According to r2SCAN+rVV10 with HSE06 band edges, KLaO2 (10-14) (R-3m)/CaO (100) (Fm-3m) has a valence offset (film less substrate) of -0.145 eV and a conduction offset (film less substrate) of -0.327 eV. According to HSE06 with r2SCAN's spin-orbit shift, SnSe on GaSe has a calculated lower sheet's gap of 2.98 eV and a calculated upper sheet's gap of 1.51 eV. At the r2SCAN+rVV10 level, a ScGe (010) (Cmcm)/NiAl (110) (Pm-3m) stack shows a work of separation of 2.37 J/m², a shortest distance across of 2.51 Å and a contact potential of -2.01 eV. At the r2SCAN+rVV10 level, Im-3m Fe(100) on Pnma Cr3C2(001) shows a shortest distance across of 2.12 Å. According to r²SCAN, Mg3WO6 (P21/c) has an energy of formation of -2.72 eV per atom. According to r2SCAN+rVV10, an AuSn (0001) (P6_3/mmc)/Ti2InN (0001) (P6_3/mmc) stack, coincidence cell 2 has a work of separation of 3.72 J/m², a shortest distance across of 2.60 Å and a contact potential of -0.299 eV. According to r2SCAN+rVV10, I4/mmm In(101) on R-3 MgTiO3(0001) (remark: this method failed a lab check: work of separation) has a work of separation of 0.614 J/m². According to r2SCAN+rVV10, a Pt (100) (Fm-3m)/LaInO3 (100) (Pnma) stack has a shortest distance across of 2.04 Å and an interface dipole of 1.39 eV.